Computed values

Compound, Space group, Case, Method, Remark, Result
hexagonal lanthanum sesquioxide, P-3m1, "diffusion of interstitial Co, path: the lowest for long-range travel within one plane, charge 0", r2SCAN, a rival form or path lies close; not checked against measurements, activation volume for migration (positive when the barrier increases with pressure) -3.6 Å^3
4H-carborundum, P6₃mc, "diffusion of interstitial Au, path: the lowest for long-range travel within one plane, charge -1", PBEsol, a rival form or path lies close; not checked against measurements, "activation volume for migration (positive when the barrier increases with pressure) 3.7 Å^3; strain derivative of the migration barrier for biaxial strain in the (001) plane (tensile positive) -88 meV/%; lower limit over orientations of the slope of hopping barrier versus tensile strain, uniaxial loading along [100] -135 meV/%; max. dE_m/dε over orientations (uniaxial stress ∥ [100], tensile ε > 0) 104 meV/%"
wurtzite gallium mononitride, P6₃mc, "diffusion of the Y_Ga-V_Ga complex, path: the lowest for long-range travel within one plane, charge -3", PBEsol, a rival form or path lies close; not checked against measurements, "activation volume for migration (positive when the barrier increases with pressure) 3.9 Å^3; strain derivative of the migration barrier for biaxial strain in the (001) plane (tensile positive) -135 meV/%; lower limit over orientations of the slope of hopping barrier versus tensile strain, uniaxial loading along [100] -52 meV/%; max. dE_m/dε over orientations (uniaxial stress ∥ [100], tensile ε > 0) -33 meV/%"
beta-Ga2O3, C2/m, "Fe migration by the interstitial mechanism, path: the lowest for long-range travel along one line, charge +2", HSE06, a rival form or path lies close; not checked against measurements, activation volume for migration (positive when the barrier increases with pressure) -3.8 Å^3
diamond cubic Si, Fd-3m, "Au migration by the interstitial mechanism, path: the lowest for long-range travel, charge +1", r2SCAN, this method missed its lab check, "activation volume for migration (positive when the barrier increases with pressure) -3.9 Å^3; strain derivative of the migration barrier for biaxial strain in the (001) plane (tensile positive) 30 meV/%; lower limit over orientations of the slope of hopping barrier versus tensile strain, uniaxial loading along [110] 10 meV/%; max. dE_m/dε over orientations (uniaxial stress ∥ [110], tensile ε > 0) 18 meV/%"
bixbyite In2O3, Ia-3, "As migration by the interstitial mechanism, path: the lowest for long-range travel, charge +3", HSE06, a rival form or path lies close; not checked against measurements, "activation volume for migration (positive when the barrier increases with pressure) 5.1 Å^3; lowest slope of migration energy vs. tensile biaxial strain in the (001) plane among hop orientations -75 meV/%; highest slope of migration energy vs. tensile biaxial strain in the (001) plane among hop orientations -44 meV/%; lower limit over orientations of the slope of hopping barrier versus tensile strain, uniaxial loading along [110] -77 meV/%; max. dE_m/dε over orientations (uniaxial stress ∥ [110], tensile ε > 0) 44 meV/%"
alpha-quartz SiO2, P3221, "B migration by the interstitial mechanism, path: the lowest for long-range travel along one line, charge +3", HSE06, a rival form or path lies close; not checked against measurements, "activation volume for migration (positive when the barrier increases with pressure) -11.6 Å^3; strain derivative of the migration barrier for biaxial strain in the (001) plane (tensile positive) 40 meV/%; lower limit over orientations of the slope of hopping barrier versus tensile strain, uniaxial loading along [100] -1 meV/%; max. dE_m/dε over orientations (uniaxial stress ∥ [100], tensile ε > 0) 33 meV/%"
body-centered cubic columbium, -, "diffusion of interstitial H, path: the lowest for long-range travel", r2SCAN, an unconfirmed saddle; the same calculation in PBEsol missed its lab check, "activation volume for migration (positive when the barrier increases with pressure) 0.0 Å^3; lowest slope of migration energy vs. tensile biaxial strain in the (110) plane among hop orientations -50 meV/%; highest slope of migration energy vs. tensile biaxial strain in the (110) plane among hop orientations 19 meV/%; lower limit over orientations of the slope of hopping barrier versus tensile strain, uniaxial loading along [100] -40 meV/%; max. dE_m/dε over orientations (uniaxial stress ∥ [100], tensile ε > 0) 20 meV/%"
alpha-wolfram, -, "diffusion of the Si_W-V_W complex, path: the lowest for long-range travel", PBEsol, this method missed its lab check, "activation volume for migration (positive when the barrier increases with pressure) 0.0 Å^3; lowest slope of migration energy vs. tensile biaxial strain in the (110) plane among hop orientations -70 meV/%; highest slope of migration energy vs. tensile biaxial strain in the (110) plane among hop orientations 55 meV/%; lower limit over orientations of the slope of hopping barrier versus tensile strain, uniaxial loading along [100] -10 meV/%; max. dE_m/dε over orientations (uniaxial stress ∥ [100], tensile ε > 0) 4 meV/%"
carbon, Fd-3m, "diffusion of interstitial Co, path: the lowest for long-range travel, charge 0", PBEsol, a rival form or path lies close; the same calculation in r2SCAN missed its lab check, "activation volume for migration (positive when the barrier increases with pressure) -0.6 Å^3; lowest slope of migration energy vs. tensile biaxial strain in the (001) plane among hop orientations -1 meV/%; highest slope of migration energy vs. tensile biaxial strain in the (001) plane among hop orientations 59 meV/%; lower limit over orientations of the slope of hopping barrier versus tensile strain, uniaxial loading along [110] -229 meV/%; max. dE_m/dε over orientations (uniaxial stress ∥ [110], tensile ε > 0) 228 meV/%"
hafnium(IV) oxide, Pca2₁, "diffusion of interstitial Ru, path: the lowest for long-range travel along one line, charge +1", PBEsol, a rival form or path lies close; not checked against measurements, activation volume for migration (positive when the barrier increases with pressure) 3.7 Å^3
wurtzite aluminium nitride, P6₃mc, "diffusion of interstitial Ru, path: the lowest for long-range travel within one plane, charge +2", r2SCAN, a rival form or path lies close; not checked against measurements, "activation volume for migration (positive when the barrier increases with pressure) 6.7 Å^3; strain derivative of the migration barrier for biaxial strain in the (001) plane (tensile positive) 13 meV/%; lower limit over orientations of the slope of hopping barrier versus tensile strain, uniaxial loading along [100] -15 meV/%; max. dE_m/dε over orientations (uniaxial stress ∥ [100], tensile ε > 0) 35 meV/%"